Compound, Symmetry, System, Functional, Result
FeCdGa4Bi4, C222, at 4.5 GPa, GGA-PBEsol, density of states within about 0.2 eV of the Fermi level 0.553 states/eV per atom
BrPTa, "P-3m1, No. 164", -, DFT-LDA, volume 18.6 Å³/atom
Al5As2Sb3, I-4m2, +1% biaxial strain in the (001) plane, HSE, calculated smallest direct gap 1.458 eV
Ca2O6SnZr, "R3m, No. 160", fixed Pb2ZrSnO6 cell, GGA-PBE, calculated band gap 3.35 eV
Mo2S6W, -, "two-dimensional crystal, +2.4% equibiaxial in-plane strain", GFN1-xTB (tight binding), "energy relative to the unstrained cell 12.40 meV/atom; mean in-plane stress, positive in tension 2.590 N/m"
CaO6SnSrZr, "P4/mmm, No. 123", -, rigid-ion Morse (force field), volume 13.7 Å³/atom
Mg3ZnSe4, Pm-3m, -, GGA-PBEsol, shear modulus (Hill average) 42.55 GPa; Young's modulus (Hill average) 105.9 GPa; elastic constant C11 129.1 GPa; elastic constant C12 38.89 GPa; elastic constant C44 40.92 GPa; Poisson's ratio (Hill average) 0.244
LaAgSn2O6, P4/mmm, at 8 GPa, GGA-PBE, lattice constant a 3.988 Å; lattice constant c 8.179 Å; density 7.405 g/cm³; mean distance to the nearest neighbour 2.165 Å